amorphous InGaZnO4, O atom (bonded to 2 In, 1 Ga and 1 Zn; 3.37 Å from the defect) at interstitial H (charge +1; as a hydroxyl; nearest metals In at 2.5 Å, In at 2.7 Å, Ga at 2.7 Å, Ga at 2.9 Å and In at 3.1 Å) by r2SCAN meta-GGA (remark: not checked against measurements; a learned potential made the glass; without the cell's charged background, about 0.2 eV higher per unit of positive charge; with the core hole its sign may differ) => initial-state O 1s binding-energy shift (relative to its element's mean in the defect-free film) 0.53 eV, initial-state O 1s binding-energy shift (relative to the same atom without the defect) 0.16 eV